{"compound": "trigonal CdZn₅S₃Se₃", "space_group": "P3m1", "method": "PBE", "unit-cell edge length a [Å]": 4.002, "lattice parameter c [Å]": 19.68, "density [g/cm³]": 4.698, "mean nearest-neighbor separation [Å]": 2.419, "d_min(Zn–first shell) [Å]": 2.346, "first-shell Zn bond distance (max.) [Å]": 2.480}